According to GGA-PBEsol, a (100)-oriented ZnMg4O5 surface (C2/m) (film thickness 17.2 Å) has a surface energy of 3.09 J/m2.
According to RPBE+D3, the (11-20) surface of InGaNSb (P3m1) (3.9 Å film) (remark: doubtful: it includes the strain energy of another functional's geometry) has a surface energy of 0.38 J/m2.
According to GGA-PBE, a (010)-oriented Al2CuCo surface (Pmc21) (film thickness 5.1 Å) has a surface energy of 1.57 J/m2.
At the GGA-PBEsol level, a (10-10)-oriented Ag4SrSb2 surface (R-3m) (film thickness 4.1 Å) shows a surface energy of 0.84 J/m2.
According to SevenNet-l3i5 (machine-learned potential), a (001)-oriented rutile-type RuO2 surface (film thickness 10.8 Å) has a surface energy of 2.05 J/m2.
At the DFT-LDA level, the (100) surface plane of cassiterite (SnO2) (film thickness 11.9 Å) (remark: doubtful: it includes the strain energy of another functional's geometry) shows a surface energy of 1.56 J/m2.
At the r²SCAN level, a (110)-oriented B2 CsCl surface (film thickness 8.4 Å) shows a surface energy of 0.19 J/m2.
At the GGA-PBEsol level, the (100) surface of W2Mo3 (C2/m) (12.8 Å film) shows a surface energy of 3.39 J/m2.
At the PET-OMAD-S (machine-learned potential) level, the (110) surface of TiNbGe4 (F222) (6.5 Å film) shows a surface energy of 1.59 J/m2.
At the PET-OMat-S (machine-learned potential) level, a (100)-oriented Ga2In3 surface (I4/mmm) (film thickness 3.4 Å) shows a surface energy of 0.48 J/m2.
At the GGA-PBE level, a (0001)-oriented IrMn3 surface (P63/mmc) (film thickness 7.9 Å) (remark: doubtful: it includes the strain energy of another functional's geometry) shows a surface energy of 2.86 J/m2.
At the DFT-LDA level, the (100) surface of Li2Sr2CTe (Pmn21) (8.2 Å film) (remark: doubtful: it includes the strain energy of another functional's geometry) shows a surface energy of 0.54 J/m2.